With r²SCAN+U+rVV10, we obtain for the (001) surface plane of tungsten(VI) oxide (WO3) (space group P2_1/c, No. 14) a surface energy of 0.60 J m⁻². When GaTe (C2/m) is measured, the density is 5.44 g/cm³ (monoclinic). With r²SCAN+rVV10, we obtain for monoclinic gallium(II) telluride a density ρ of 5.38 g/cm³, a signed distance to the hull of all other phases (positive above) of -87 meV atom⁻¹ and a cohesive energy of 3.18 eV per atom. With r²SCAN, we obtain for Be2Ta3Si (space group Cmcm, No. 63) (species: O2) a −ΔE_rxn for O2 uptake of 11.26 eV per molecule and a first-step gravimetric O2 capacity of 2.7 %. Calculations on Ag20Ge10OS20(100) surface (space group P-1, No. 2) with r²SCAN yield a surface energy of 0.31 J m⁻².